Computed values

Ge (space group Fd$\bar{3}$m), under equibiaxial tensile strain in the (110) plane, relaxed along the normal by DFT (r2SCAN) => Ge–Ge distance for the most elongated neighbor pair under 0% biaxial strain 2.460 angstrom, Ge–Ge distance for the most elongated neighbor pair under 0.8% biaxial strain 2.475 angstrom, Ge–Ge distance for the most elongated neighbor pair under 2% biaxial strain 2.500 angstrom, Ge–Ge distance for the most elongated neighbor pair under 4% biaxial strain 2.541 angstrom, Ge–Ge distance for the most elongated neighbor pair under 6% biaxial strain 2.583 angstrom, Ge–Ge distance for the most elongated neighbor pair under 8% biaxial strain 2.628 angstrom